Calculated properties

Formula  Space group  System  Functional  Remark  Result  expt.
Rb3InSb2  Ibam  -  HSE06  -  computed band gap 1.2 eV  -
Mg₂Pd₉Be₇  Cmmm  -  r²SCAN  -  density 8.09 g/cm³; energy above competing phases 35 meV/atom; cohesive energy 4.29 eV/atom; states at Fermi level 0.24 per eV per atom  -
Ni₂Zn₂Ge (011̄1)  P3̄m1  spin polarisation off  r²SCAN  -  surface energy 1.2 J/m2  -
ThNi₃  Cmcm  -  r2SCAN+rVV10  -  shear modulus 39 GPa; Young's modulus 105 GPa  -
BaPbAlTaO₆  F4̄3m  -  DD-r2SCANH with spin-orbit coupling  -  computed band gap 4.9 eV  -
HgGeTe  P3m1  -  r2SCAN+rVV10  -  computed band gap 0.0 eV  -
CsRb(SH)(SeH)  P2₁  -  r2SCAN+rVV10  -  net moment 0.0 μB/atom  -
tetragonal ZnP₂  -  carriers: holes  HSE06  -  hole mass in HSE06, in the lightest direction 0.40 mₑ; hole mass in HSE06, in the heaviest direction 0.83 mₑ; density-of-states mass of the holes in HSE06 1.63 mₑ; assured density-of-states mass of the holes in HSE06 1.63 mₑ; complexity factor of the holes in HSE06 4.3; assured complexity factor of the holes in HSE06 4.3  -
La₂AlP₃  Pnma  -  r²SCAN  -  energy of formation -1.4 eV/atom  -
Nb₂Re (101̄0)  P3̄m1  -  r²SCAN  -  work function 3.8 eV  -
Mg6Rh  Cmcm  -  r²SCAN  -  computed band gap 0.0 eV  -
Sr₂GaNbO₆ (103)  I4/m  -  r²SCAN  -  surface energy 1.3 J/m2  -
ordered AlSb₀.₁₂₅P₀.₈₇₅  P3m1  -  the study of doping limits (r2SCAN, against HSE06's band edges)  -  p-type doping limit above the valence-band top -0.56 eV; n-type doping limit below the conduction-band bottom -0.58 eV; higher doping limit -0.56 eV  -
Li₃SbSe₄ (110)  Pmn2₁  -  r2SCAN+rVV10  -  surface energy 0.3 J/m2  -
Cs2ZrSnTe4  P2/c  (011) surface  r2SCAN+rVV10  -  surface energy 0.3 J/m2  -
Th₃₅N₃₆  P4/mmm  -  r²SCAN  -  density 11.54 g/cm³; energy above competing phases 37 meV/atom; cohesive energy 7.06 eV/atom; states at Fermi level 0.46 per eV per atom  -
CaMgHf2N4  R-3m  -  r²SCAN  -  density 8.19 g/cm³; energy above competing phases 15 meV/atom; cohesive energy 6.19 eV/atom  -
MgNi  Cmcm  (010) surface, sites: 2  RPA, on RPBE's structures  -  adsorption energy of H in the RPA -0.46 eV; adsorption energy of CO in the RPA -1.18 eV; adsorption energy of H less that of CO in the RPA 0.72 eV  -
CdGeN₂  I4̄2d  -  r²SCAN  -  energy of formation -0.1 eV/atom  -
ordered W₀.₅Mo₀.₅O₃ (112̄1)  P3m1  -  r²SCAN  may be polar  surface energy 0.7 J/m2  -
Mg₆Pd₅HfBr₃₆  P321  Li replacing Mg  derived from HSE06, and from the study of a defect (r2SCAN+rVV10, against HSE06's band edges, with one trapped carrier's self-interaction removed)  -  distance of the dopant's acceptor level from the nearer band edge 0.96 eV  -
BaAcSiO₃N (111̄)  P2₁/c  -  r²SCAN  -  surface energy 1.1 J/m2  -
Pt₄Ag₄Ga  P3̄m1  -  r²SCAN  -  density 14.15 g/cm³; energy above competing phases 32 meV/atom; cohesive energy 4.32 eV/atom; states at Fermi level 0.37 per eV per atom  -
BeAlF5  P4/n  -  r²SCAN  -  density 3.15 g/cm³; energy above competing phases 18 meV/atom; cohesive energy 5.38 eV/atom  -
Be2Te3O8  C2/c  -  r²SCAN  -  static permittivity 10  -
LiGaAlO2N  Cmc21  -  HSE06  -  net moment 0.0 μB/atom  -
TiO₂  C2/m  -  r2SCAN+U  -  density 3.64 g/cm³; energy above competing phases 44 meV/atom  TiO2 (rutile, P42/mnm): density = 4.17 g/cm³ (given as specific gravity)
AlTe  P6₃/mmc  -  r²SCAN  -  net moment 0.0 μB/atom  -
La₂CoOsAl₄  P2₁/m  -  r²SCAN  -  bulk modulus 79 GPa  -
CoGe₄As₂  P3̄m1  -  r²SCAN  -  net moment 0.0 μB/atom  -
Cd2Sn2TeI6  P-3m1  interstitial H  the study of a defect in HSE06 (with r2SCAN+rVV10's lattice and size correction)  -  defect's donor level by HSE06, below the conduction-band bottom 1.17 eV; defect's acceptor level by HSE06, above the valence-band top 0.28 eV; defect's deepest level by HSE06, from the nearer band edge 0.28 eV; formation energy of interstitial H⁺ at the valence-band top, from H2 gas, by HSE06 1.70 eV  -
Lu₃Hf₂N₄  P3̄m1  -  r²SCAN  -  density 12.39 g/cm³; energy above competing phases 30 meV/atom; cohesive energy 6.81 eV/atom; states at Fermi level 0.25 per eV per atom  -